{"formula": "Cd4S3Se", "sg": "P3m1, no. 156", "case": "neutral cadmium-site vacancy (V_{Cd}) (site 1 of 4), 32-atom supercell", "xc": "DFT-PBE", "mean outward NN displacement Δr around the defect [Å]": -0.076, "greatest distance moved by any host atom [Å]": 0.243}
{"formula": "Ag2O3", "sg": "Fdd2", "case": "neutral O vacancy (2-fold site), 30-atom cell", "xc": "DFT-PBE", "mean outward NN displacement Δr around the defect [Å]": -0.132, "greatest distance moved by any host atom [Å]": 0.159}
{"formula": "ScGa3C3", "sg": "P6_3/mmc, no. 194", "case": "neutral gallium-site vacancy (V_{Ga}) (4-fold site), 56-atom supercell", "xc": "DFT-PBE", "mean outward NN displacement Δr around the defect [Å]": 0.083, "greatest distance moved by any host atom [Å]": 0.296}
{"formula": "MgCu2SnTe4", "sg": "I-4, no. 82", "case": "neutral copper-site vacancy (V_{Cu}) (site 1 of 2), 32-atom supercell", "xc": "DFT-PBE", "mean outward NN displacement Δr around the defect [Å]": -0.078, "greatest distance moved by any host atom [Å]": 0.085}
{"formula": "LaSi2NbO8", "sg": "I-4m2, no. 119", "case": "neutral silicon-site vacancy (V_{Si}) (site 2 of 2), 36-atom supercell", "xc": "DFT-PBEsol", "mean outward NN displacement Δr around the defect [Å]": -0.219, "greatest distance moved by any host atom [Å]": 0.551}
{"formula": "Na4HgP2", "sg": "R-3m, no. 166", "case": "neutral sodium-site vacancy (V_{Na}) (10-fold site), 28-atom supercell", "xc": "DFT-r2SCAN", "mean outward NN displacement Δr around the defect [Å]": -0.101, "greatest distance moved by any host atom [Å]": 0.371}
{"formula": "WMoSi4", "sg": "Cmmm, no. 65", "case": "neutral silicon-site vacancy (V_{Si}) (next to 3 Mo, 5 Si and 2 W), 36-atom supercell", "xc": "DFT-PBE", "mean outward NN displacement Δr around the defect [Å]": -0.025, "greatest distance moved by any host atom [Å]": 0.156}
{"formula": "Mg2TiSnO6", "sg": "R3", "case": "neutral Sn vacancy, 40-atom cell", "xc": "DFT-PBEsol", "mean outward NN displacement Δr around the defect [Å]": 0.212, "greatest distance moved by any host atom [Å]": 0.309}
{"formula": "Ge7Si3", "sg": "R3m, no. 160", "case": "neutral germanium-site vacancy (V_{Ge}) (site 5 of 7), 40-atom supercell", "xc": "DFT-PBE", "mean outward NN displacement Δr around the defect [Å]": -0.243, "greatest distance moved by any host atom [Å]": 0.433}
{"formula": "MgS", "sg": "P6_3mc, no. 186", "case": "neutral sulfur-site vacancy (V_{S}) (site 2 of 4), 48-atom supercell", "xc": "DFT-PBEsol", "mean outward NN displacement Δr around the defect [Å]": -0.222, "greatest distance moved by any host atom [Å]": 0.307}
{"formula": "PtCs2Cl3F3", "sg": "Fmm2, #42", "case": "neutral Cl-on-Pt antisite defect, 36-atom host supercell", "xc": "DFT-r2SCAN", "remark": "doubtful: the cell's symmetry or starting geometry may have kept it from a lower structure", "mean outward NN displacement Δr around the defect [Å]": -0.125, "greatest distance moved by any host atom [Å]": 0.528}
{"formula": "YTaO4", "sg": "P2_1, no. 4", "case": "neutral yttrium-site vacancy (V_{Y}), 24-atom supercell", "xc": "DFT-PBE", "mean outward NN displacement Δr around the defect [Å]": 0.196, "greatest distance moved by any host atom [Å]": 0.922}
{"formula": "Cd3HgS4", "sg": "P3m1", "case": "neutral Hg-on-Cd antisite (site 3 of 3), 32-atom cell", "xc": "DFT-PBEsol", "mean outward NN displacement Δr around the defect [Å]": 0.019, "greatest distance moved by any host atom [Å]": 0.029}
{"formula": "Y2Ru2O7 pyrochlore", "case": "neutral oxygen-site vacancy (V_{O}) (next to 4 Y), 44-atom supercell", "xc": "DFT (LDA)", "mean outward NN displacement Δr around the defect [Å]": 0.063, "greatest distance moved by any host atom [Å]": 0.173}
{"formula": "Ga4Te2SeS", "sg": "P3m1, no. 156", "case": "neutral selenium-on-tellurium antisite defect (Se_{Te}) (site 3 of 4), 48-atom supercell", "xc": "PBE+D3(BJ)", "mean outward NN displacement Δr around the defect [Å]": -0.101, "greatest distance moved by any host atom [Å]": 0.102}
{"formula": "GeSiO4", "sg": "P2_1/c, no. 14", "case": "neutral silicon-site vacancy (V_{Si}), 36-atom supercell", "xc": "DFT-PBEsol", "mean outward NN displacement Δr around the defect [Å]": 0.120, "greatest distance moved by any host atom [Å]": 0.211}
{"formula": "AsSbSe3", "sg": "Pnma, no. 62", "case": "neutral selenium-on-antimony antisite defect (Se_{Sb}), 40-atom supercell", "xc": "rVV10", "mean outward NN displacement Δr around the defect [Å]": -0.041, "greatest distance moved by any host atom [Å]": 0.250}
{"formula": "AlN", "sg": "F-43m, no. 216", "case": "neutral nitrogen-site vacancy (V_{N}), 54-atom supercell", "xc": "DFT-r2SCAN", "mean outward NN displacement Δr around the defect [Å]": -0.003, "greatest distance moved by any host atom [Å]": 0.004}
{"formula": "In4Ga2P3As3", "sg": "P1, no. 1", "case": "neutral arsenic-on-gallium antisite defect (As_{Ga}) (next to 1 As and 3 P), 24-atom supercell", "xc": "DFT-PBE", "mean outward NN displacement Δr around the defect [Å]": 0.092, "greatest distance moved by any host atom [Å]": 0.159}
{"formula": "ScSb3Se4Te2", "sg": "Cm, no. 8", "case": "neutral selenium-site vacancy (V_{Se}) (next to 3 Sb and 3 Sc), 30-atom supercell", "xc": "PBE+D3(BJ)", "mean outward NN displacement Δr around the defect [Å]": 0.002, "greatest distance moved by any host atom [Å]": 0.334}
{"formula": "Zn2SSe", "sg": "P3m1", "case": "neutral Zn vacancy (site 2 of 6), 36-atom cell", "xc": "DFT-PBE", "mean outward NN displacement Δr around the defect [Å]": 0.033, "greatest distance moved by any host atom [Å]": 0.107}
{"formula": "PtTe2", "sg": "P-3m1, no. 164", "case": "neutral platinum-site vacancy (V_{Pt}), 27-atom supercell", "xc": "PBE+D3(BJ)", "mean outward NN displacement Δr around the defect [Å]": 0.080, "greatest distance moved by any host atom [Å]": 0.080}
{"formula": "Ti3HfCN3", "sg": "R3m, no. 160", "case": "neutral hafnium-site vacancy (V_{Hf}), biaxial ε_∥ = +4.5% on (0001), 32 atoms/cell", "xc": "DFT-PBEsol", "mean outward NN displacement Δr around the defect [Å]": 0.099, "greatest distance moved by any host atom [Å]": 0.103}
{"formula": "ZnSnSb2", "sg": "I-42d, no. 122", "case": "neutral tin-on-zinc antisite defect (Sn_{Zn}), 32-atom supercell", "xc": "DFT-PBEsol", "mean outward NN displacement Δr around the defect [Å]": 0.215, "greatest distance moved by any host atom [Å]": 0.216}